DFT results

Compound, Symmetry, System, Method, Result
Cu-Nb compound CuNb₅, "Cmmm, #65", -, DFT-r2SCAN, elastic Debye temperature 297.2 K
Nb2PtS4Se2, P3m1, -, r²SCAN+D3(BJ), energy of formation -0.92 eV/atom
TiNbAu, P4/nmm, -, DFT-r2SCAN, lattice constant a 3.338 Å; lattice constant c 9.276 Å; density 10.85 g/cm³; mean distance to the nearest neighbour 2.762 Å; shortest distance from Nb to its first shell of neighbours 2.798 Å; longest distance from Nb to its first shell of neighbours 3.338 Å
ThCdK₂TeS₃, "Pm, #6", -, r²SCAN+D4, volume 29.2 Å³/atom
PtRbO₆Cl, "P312, #149", "ε_[0001] = -1%, uniaxial", DFT-PBEsol, lowest optical phonon at the zone centre (negative if imaginary) 68.85 cm⁻¹; mean electronic relative permittivity 5.009; long-wavelength refractive index (mean over directions) 2.238; birefringence (extraordinary less ordinary index) -0.847
strontium thorium bromide (SrThBr₆), "R-3, #148", +2% equibiaxial strain in (0001), DFT-HSE06, calculated smallest direct gap 5.561 eV
magnesium cadmium phosphide (Mg₂CdP₂), "P3m1, #156", fixed Mg₂ZnP₂ cell, MN15, calculated band gap 3.03 eV
ordered Mg₀.₂Hg₀.₄Zn₀.₄Se, "I-4m2, #119", -, DFT-r2SCAN, mean electron mass 0.09 m_e
Cs3Au2Br, Immm, -, DFT-PBEsol, mean electron mass 0.48 m_e
Ti₂N₂O, "I4/mmm, #139", -, PET-OMAD-S (machine-learned potential), elastic constant C44 21.01 GPa; Poisson's ratio (Hill average) 0.389
BaSr2In3Sn3H3, R3, -, DFT-PBEsol, mean electron mass 0.20 m_e
ordered AlAs₀.₈Sb₀.₂, "Imm2, #44", fixed Ga₅As₄Sb cell, DFT-HSE06, calculated band gap 1.56 eV